Compound  Case  Functional  Remark  Result
slab model of the monoclinic ZrO₂ (-111) surface (P21/c, free-standing, 2 cation layers)  44 Å² surface cell, 4 H₂O added to each of the top and bottom faces  PBEsol on r²SCAN+rVV10 geometries  the same calculation in r2SCAN+rVV10 missed its lab check  surface energy (mean of both faces, relative to the crystal and free H2O at 0 K) -0.5 J/m2; energy change from the bare film (per H2O taken up, negative if favorable) -1.072 eV
a free-standing (-101) film of 8 cation layers cut from monoclinic (P21/c) Hf0.5Zr0.5O2  Hf and Zr in alternate planes, at +3% biaxial strain, bare  LDA on r²SCAN+rVV10 geometries  not checked against measurements  surface energy (mean of both faces, relative to the equally strained crystal) 1.4 J/m2; energy relative to the bulk monoclinic (P21/c) phase without strain 518.3 meV per cation; energy of the equally strained crystal that it was cut from relative to the bulk monoclinic (P21/c) phase without strain 115.1 meV per cation; magnitude of the difference between its faces' vacuum levels 0.00 eV
a free-standing (100) film of 8 cation layers cut from tetragonal (P42/nmc) HfO2  indexed on a 3.6 × 3.6 × 5.2 Å cell, with 1 × (O added as a peroxide) on each face per 37 Å² cell  LDA on r²SCAN+rVV10 geometries  not checked against measurements; it may have no barrier to the lower form; only metastable  surface energy (mean of both faces, relative to the crystal and free O2 at 0 K) 1.6 J/m2; energy relative to the bulk monoclinic (P21/c) phase and free O2 at 0 K 587.3 meV per cation; magnitude of the difference between its faces' vacuum levels 0.00 eV